formula	space group	case	theory	electron effective mass [m_e]
AuScSn2O6	Pmm2, no. 25	at p = 5 GPa	PBEsol	0.30